Crystal	Space group	Theory	Theoretical least direct gap [eV]
As2Ba2Sr	P21/c	HSE06	1.48